[harmonic transition-state theory on r²SCAN+rVV10//rev-vdW-DF2] the reaction MoNF3* + H* → MoNF2* + HF* on Mo/N-terminated β-Mo2N(001) (remark: the same calculation in rev-vdW-DF2 missed its lab check on barriers): log10 of the forward rate constant in s⁻¹ at 200 °C, per site at unit coverages = -12.7, log10 of the forward rate constant in s⁻¹ at 300 °C, per site at unit coverages = -8.0, log10 of the forward rate constant in s⁻¹ at 400 °C, per site at unit coverages = -4.7, base-10 logarithm of the per-site reverse rate constant in s⁻¹ at 300 °C and unit coverages = 10.1
[r2SCAN meta-GGA] interstitially incorporated Ir in amorphous Ta₄N, relaxed from the largest voids, site-averaged (remark: a learned potential made the glass): q_Bader(Ir) at the energy minimum = -1.99 e, atomic volume of Ir at its relaxed site from Bader analysis = 21.9 Å3, on-site magnetic moment of iridium in its relaxed configuration = 0.0 μB, shortest interatomic distance from Ir after relaxation = 2.51 Å
[GGA-PBEsol] CsCl-type RuAl(110) / about 10 Å of melt-quenched Ta3SiN2 / CsCl-type RuAl(110) junction, lowest-energy of 3 small samples, layers listed bottom to top, close-packed rows parallel (remark: the same calculation in r2SCAN missed its lab check; a learned potential made the glass): minimum rigid work of separation over all cuts = 4.51 J/m², relaxed separation work at the cut weakest under rigid separation = 4.45 J/m², rigid work of separation (between the lower RuAl and the Ta3SiN2) = 4.72 J/m², rigid work of separation (between the Ta3SiN2 and the upper RuAl) = 4.70 J/m²
[r2SCAN meta-GGA] monoclinic ZrO2 in P21/c, interstitial Li, in the lowest form on its migration path (remark: a rival form or path lies close; not checked against measurements): lowest diagonal component of the elastic dipole tensor in its principal axes, for charge state +1 and a Fermi level at the valence band edge (positive if it swells the crystal) = -2.9 eV, middle of the three eigenvalues of the elastic dipole P, charge state q = +1, Fermi level pinned at the VBM, P > 0 for expansion = 2.3 eV, elastic dipole tensor, max. principal value (q = +1, EF at VBM, > 0 for expansion) = 7.5 eV
[rev-vdW-DF2 with spin-orbit coupling] rhombohedral-stacked WS₂ bilayer in the AbA BcB configuration, at 0.5 GPa vertical pressure, sites listed from the bottom up, capitals for anions (remark: not checked against measurements): valence band maximum at the Γ point with respect to the top-surface vacuum level = -5.540 eV, layer-resolved VBM weight (layer 1, numbered bottom to top) = 46 %, layer-resolved VBM weight (layer 2, numbered bottom to top) = 54 %, E_CBM(0.53 Γ→K) − E_vac (top side) = -4.307 eV, layer-projected weight of the conduction band minimum (CBM) on layer 1 from the bottom = 63 %, layer-projected weight of the conduction band minimum (CBM) on layer 2 from the bottom = 37 %
[B3LYP-D4/C-PCM with no outer waters] dication [Pt(C₂H₈N₂)(H₂O)₂]²⁺ in water, square planar, singlet, ligand bound by 2 amine N; ligand, in any protonation state: ethylenediamine: oxygen–hydrogen bond length for the most positive hydrogen = 0.975 Å, zero point energy EZP = 443.0 kJ mol⁻¹, platinum coordination number (CN) = 4
[HSE06 (relaxed in HSE06)] interstitial Cl in amorphous Ga-Zn oxide (Ga:Zn = 2:1), at a site where it rests at charge -1 as a chloride ion, with Cl bonded to Ga at 2.36 Å, Fermi level at the conduction band minimum, against ½Cl2 (remark: a learned potential made the glass; not checked against measurements; one site in one model): formation energy in charge state -1 = -1.71 eV
[PBE0-D3(BJ) on r²SCAN+rVV10 geometries] hydrogenated silicon-rich silicon nitride (SRN, a-SiN:H, H atomic fraction 13%) represented by Si₅₂N₅₆H₁₆, one H2O molecule, energetically preferred site in one glass model, centered 1.98 Å from the nearest atom of the unperturbed network, closest approach H–H at 1.79 Å (remark: not checked against measurements; the glass is a bond-switching model; for the intact gas, which may also react with the glass): E_sol (vs. free gas, < 0 if bound) = -0.34 eV
[DD-RSH-CAM] α-quartz silica in P3₂21, Hf atom occupying a Si lattice site (Hf_Si) (remark: a charge may not be stable): ZPL position for electron capture by a center of charge +1 = 8.95 eV, relaxation energy for electron capture in charge state +1 = 4.21 eV, mean phonon energy Eph for capture of an electron by the +1 charge state = 53 meV, classical energy barrier to non-radiative electron capture by the defect in charge state +1 = 1.33 eV, PL band maximum ħω_max for radiative capture of a CBM electron in charge state +1 = 4.74 eV, free-to-bound emission linewidth at room temperature (electron capture in charge state +1) = 1.27 eV
[r²SCAN+rVV10//rev-vdW-DF2] step in which adsorbed CHCHCCH and adsorbed O react to give adsorbed CHCCHC and adsorbed OH on Ru(10-11) (remark: the same calculation in rev-vdW-DF2 missed its lab check): activation barrier from reactants adsorbed at infinite separation = 1.49 eV
[RPBE on rescaled rev-vdW-DF2 geometries] F in place of one Si atom in the top plane of the Si-terminated C54-TiSi2(111) surface, axes a < b < c, F relaxes off the site (remark: the same calculation in rev-vdW-DF2 missed its lab check on pure metals; the clean surface is partly reconstructed): incorporation energy of F in place of Si (F supplied by gaseous HF minus ½ H₂, displaced atom going to crystalline Si) = -0.74 eV, segregation energy relative to the equivalent site 4.4 Å below the surface (negative if this site is favored) = -2.99 eV
[r²SCAN+rVV10] initially bare β-Si3N4(10-10), after adsorbing 6.8 HCl per nm², 1.32 nm² cell (remark: a rebuilt layer, which a real surface needn't reach): vacuum-level shift ΔE_vac from the unmodified surface, with the slab-interior potential as reference = -0.44 eV
[harmonic transition-state theory on RPBE//rev-vdW-DF2] the reaction Al(CH3)BrCl* → Al(CH3)Cl* + Br* on Al-terminated Al3Ta(110): base-10 logarithm of the forward reaction rate constant in s⁻¹ at 200 °C = 9.3, base-10 logarithm of the forward reaction rate constant in s⁻¹ at 300 °C = 9.9, base-10 logarithm of the forward reaction rate constant in s⁻¹ at 400 °C = 10.3, base-10 logarithm of the per-site reverse rate constant in s⁻¹ at 300 °C and unit coverages = 11.8, log10 of the reaction probability per gas-surface collision at 300 °C = 0.0
[r2SCAN meta-GGA] BN in F-43m, interstitial B, in its lowest form at each charge (remark: not checked against measurements): one third of the trace of the isotropic elastic dipole tensor, Tr(P)/3, in the +3 charge state with the Fermi energy at the valence-band edge (positive if the defect expands the lattice) = 20.2 eV
[PBE0-D3(BJ)//ωB97X-D3(BJ)] gaseous Co(C2H4)⁻, triplet, anion of: (ethylene)cobalt (remark: the singlet is spin-contaminated, so the true gap may differ much; a ground state's spin is unsure): singlet–triplet electronic energy gap (ES − ET) = 0.26 eV
[HSE06 + transition-state theory with r²SCAN prefactors] interstitial H in non-crystalline In-Zn oxide of metal ratio In:Zn = 2:1, average of all samples (remark: a learned potential made the glass; the activation energy is too high, to judge by measurements): trap-limited defect diffusivity at 100 °C as log10(D in cm²/s), EF at the CBM, trapping in charge state -1 = -18.8, trap-limited defect diffusivity at 200 °C as log10(D in cm²/s), EF at the CBM, trapping in charge state -1 = -15.1, trap-limited defect diffusivity at 300 °C as log10(D in cm²/s), EF at the CBM, trapping in charge state -1 = -12.7, trap-limited defect diffusivity at 400 °C as log10(D in cm²/s), EF at the CBM, trapping in charge state -1 = -11.0